Within r2SCAN ΔSCF on r2SCAN+rVV10 geometries, a Cl atom (in Cl3Zr; bonded to Zr; one of 3 alike) of reacted ZrCl4 (split into Cl3Zr (on O) and Cl (on Si)) on amorphous SiO₂ surface at a coverage of 4.1 Si-CH₃ groups per nm² (surface coverage 0.69 nm⁻²) (remark: not checked against measurements; one small patch, and a learned potential made the glass; other products may be lower) is found to have a core-level Cl 2p3/2 binding-energy shift (relative to Cl bonded to Zr in gaseous ZrCl4) of -1.47 eV, an initial-state part of the Cl 2p3/2 shift (relative to Cl bonded to Zr in gaseous ZrCl4) of -0.83 eV and a final-state (screening) part of the Cl 2p3/2 shift (relative to Cl bonded to Zr in gaseous ZrCl4) of -0.64 eV.